DFT results

gas-phase abstraction Co(EtCp)2 + CH3 → Co(cyclo[C(CH2CH2)CHCHCHCH])(EtCp) + CH4 | PBE0-D3(BJ)//ωB97X-D3(BJ) (remark: the same calculation in ωB97M-V missed its lab check on transition metals' reaction enthalpies; a species has a lower, rearranged form) | enthalpy change of the reaction at 298 K: -19.1 kJ/mol
perovskite (CaTiO$_{3}$)_8 cell with 1 H inserted interstitially and In occupying 1 of the Ti positions, lowest arrangement found, stress-free, space group P1, pseudocubic axes a ≤ b ≤ c | PBEsol on r2SCAN+rVV10 geometries (remark: not checked against measurements) | site-averaged aa component of the H Born effective charge tensor: 0.74 e | average Born effective charge of H along the b axis: 0.90 e | mean cc component of the Born effective charge tensor of H: 0.29 e
a-In-Ga-O (cation ratio In:Ga = 1:1), In atom (bonded to 6 O at 2.10 to 2.34 Å), defect-free, quenched sample 7 | r2SCAN with semicore states (remark: such values missed their lab check, which had only other elements; a learned potential made the glass; the sign means little, as η is near 1) | C_Q (e²qQ/h) of ¹¹⁵In: 165 MHz
(111)-oriented germanium in which every top surface atom carries one H atom, etch step (*Ge)SiI3 + HF(g) → *GeH + SiI3F(g) (HF breaking the last Si-Ge back bond), 1.25 nm² cell | HSE06-D3(BJ)//r2SCAN+rVV10 with a ωB97M-V cluster correction (remark: not checked against measurements) | E$_{ads}$ of the reactant (negative if bound): -0.19 eV | relative energy of the separated products (separated reactants = 0): -0.38 eV | E(adsorbed products) − E(separated reactants): -0.87 eV | desorption energy of the gas-phase product: 0.49 eV
(10$\bar{1}$4) facet of MnCl$_{2}$, reaction Mn* + 2 Cl* + 2 HNMe2(g) → Mn vacancy + Mn(NMe2)2(g) + 2 HCl(g) at a top Mn atom (originally bonded to 5 Cl), 1.58 nm² cell | rev-vdW-DF2//r2SCAN+rVV10 (remark: r2SCAN+rVV10 missed its lab check on which materials etch) | overall reaction energy, normalised to the number of atoms removed: 4.69 eV
regular As-As bond near the Al$_{2}$O$_{3}$/As-terminated In$_{0.5}$Ga$_{0.5}$As(001) interface, 1.2 Å into the In0.5Ga0.5As from interface 1, the upper As-terminated (001) face of In0.5Ga0.5As against Al2O3, total charge 0, reaction: among the atoms of As-As + NH3, a step that breaks As-Al, O-Al and N-H and forms As-H | RPBE (remark: one path at one site in one model; a more direct path may be much lower; the reactants have a lower arrangement; not checked against measurements) | E$_{a}$ (forward): 1.17 eV
ZrO$_{2}$($\bar{1}$11) (monoclinic, fluorinated, 18.0 F/nm²), recoil ejection of ZrF from the surface, kick along the outward normal to the group ZrF as a whole with ligands that it shared with its neighbours, which has 3 Zr-O, 3 Zr-F and 1 F-Zr bonds to the surface and whose Zr lies 2.30 Å below the highest atom, 1.33 nm² cell at 0 K, one trajectory after a recoil of 17.5 eV | r2SCAN molecular dynamics (remark: may be off, as the trajectory didn't conserve energy well) | net potential-energy increase ΔE$_{p}$ after 9.58 fs: 1.80 eV | net potential-energy increase ΔE$_{p}$ after 20.17 fs: 3.56 eV | net potential-energy increase ΔE$_{p}$ after 31.73 fs: 4.15 eV | net potential-energy increase ΔE$_{p}$ after 43.32 fs: 5.09 eV | net potential-energy increase ΔE$_{p}$ after 56.1 fs: 6.97 eV | net potential-energy increase ΔE$_{p}$ after 73.77 fs: 8.25 eV
clean (110) facet of GaSb, etch step *GaCl + HCl(g) → *GaCl-Cl + H (on 1 Sb) (HCl splitting its H-Cl bond; once the site has reacted with 1 HCl), 1.58 nm² cell | HSE06-D3(BJ)//r2SCAN+rVV10 (remark: its k-points omit Γ, so the gap may be too wide) | theoretical electronic gap of the starting thin slab model, counting surface states: 1.66 eV | highest occupied level of the slab relative to the vacuum level before reaction: -5.45 eV | slab conduction band minimum (CBM) including surface states, relative to vacuum, before reaction: -3.78 eV